Calculated properties

WMoC2 in Pmm2, neutral W vacancy, supercell size: 32 atoms
functional: PBEsol
density of states within about 0.4 eV of the Fermi level: 0.309 states/eV per atom

delafossite PdCoO2 in R-3m
functional: PBE
volume: 10.6 Å³ per atom

1T-PtSe2, free-standing 2D crystal, 2-layer slab
functional: PBE+D3(BJ)
ionization potential: 4.79 eV

WMoO6 in P4/nmm, neutral W antisite on the Mo site, supercell size: 32 atoms
functional: PBEsol
mean outward shift of the defect site's first shell of neighbours: 0.006 Å
largest shift of a host atom: 0.013 Å

AuCuSn2 in P-6m2
functional: PBE
remark: without LO-TO splitting
highest zone-center phonon frequency: 213 cm⁻¹

GaP in R-3m, neutral Ga antisite on the P site, +0.75% biaxial (0001) strain, 28-atom supercell, P-rich conditions
functional: PET-OMat-S (machine-learned potential)
formation energy: 2.16 eV

Ga2Al2AsP3 in Fmm2
functional: PET-OMat-S (machine-learned potential)
shear modulus (Hill average): 45.85 GPa
Young's modulus (Hill average): 114.2 GPa
energy of mixing from GaAlAs2 and GaAlP2 in the P-4m2 structure: 3.580 meV/atom
Poisson's ratio (Hill average): 0.245
Vickers hardness (empirical estimate): 6.923 GPa
longitudinal speed of sound in a polycrystal: 6.241 km/s

InGa2As3 in I-4m2, (100) surface plane, film thickness 8.3 Å
functional: PET-OMAD-S (machine-learned potential)
surface energy: 0.58 J/m²

Ni2In3 in P-3m1, (0001) surface plane, film thickness 5.2 Å
functional: MACE-MPA-0 (machine-learned potential)
surface energy: 0.92 J/m²

NaSi in C2/c, Ge at the Si position (site 1 of 2), substituted fraction x = 1/16
functional: PBEsol
lattice constant a: 11.96 Å
lattice constant b: 6.403 Å
lattice constant c: 10.94 Å
mean distance from the doped site to its 3 nearest neighbours: 2.485 Å
change in volume per atom: 0.139 %

CsSbO2 in C2/c, (001) surface plane, film thickness 7.1 Å
functional: PBEsol
surface energy: 0.28 J/m²

Si5C in I-4m2, (100) surface, 3.6 Å film, hydrogen-capped
functional: LDA
ionization potential: 4.38 eV